Calculated properties

- ZnSnO3 in C2/m: PBE+D3(BJ) formation energy -1.49 eV atom⁻¹
- MgZr2O5 in Cmcm, no. 63: SevenNet-l3i5 (machine-learned potential) formation energy -3.16 eV atom⁻¹
- BeMn2S2Se in P3m1, no. 156: MACE-MPA-0 (machine-learned potential) (remark: not the ground state) formation energy -0.57 eV atom⁻¹
- MoSTe in P63mc, no. 186: SCAN (remark: doubtful: it includes the strain energy of another functional's geometry) formation energy -0.57 eV atom⁻¹